{"formula": "Na26GaNb7O32", "sg": "P1", "xc": "r²SCAN", "theoretical electronic band gap [eV]": 3.46}
{"formula": "Ge2SiO6", "sg": "P42/mnm", "xc": "evGW0", "theoretical electronic band gap [eV]": 5.97}
{"formula": "Li8Cd4InSn2SbTe16", "sg": "Pm", "case": "nonmagnetic calculation", "xc": "r2SCAN+rVV10", "theoretical electronic band gap [eV]": 0.86}
{"formula": "GdIn7Se20", "sg": "P1", "xc": "HSE06", "theoretical electronic band gap [eV]": 1.85}